Calculated properties

HSE06 hybrid DFT predicts that O vacancy near the amorphous Al2O3/amorphous SiO2 interface (0.5 Å into the amorphous Al2O3 from interface 2) (remark: one site in one model; includes a wider rearrangement of the stack; a lower structure may be missing; this method missed its lab check) has a (+2/0) charge transition level above the VBM of amorphous Al2O3 of 3.42 eV.